compound & functional & remark & per-atom energy of added monolayer 3 with the unstrained bulk metal as zero [eV] \\
\hline
pseudomorphic Ti on Mg(0001) & rev-vdW-DF2 & the same calculation in r2SCAN+rVV10 missed its lab check on wetting; a layer relaxed to another structure in this method & 0.28 \\
Co grown pseudomorphically on Rh(110) & rev-vdW-DF2 & the same calculation in r2SCAN+rVV10 missed its lab check on wetting; two layers have merged into one denser, buckled layer & -0.12 \\
pseudomorphic V/c-TaN(100) with a clean substrate surface & rev-vdW-DF2 & the same calculation in r2SCAN+rVV10 missed its lab check on wetting; a layer relaxed to another structure in this method; a soft, vacancy-free slab, unlike the real crystal; the slab's layers can slide, which moves energies by 0.2 eV & -0.11 \\
Ni grown pseudomorphically on Pd(111) & r2SCAN+rVV10 & this method missed its lab check on wetting; the program warned about an electronic state; the slab's magnetism may be an artefact & 0.36 \\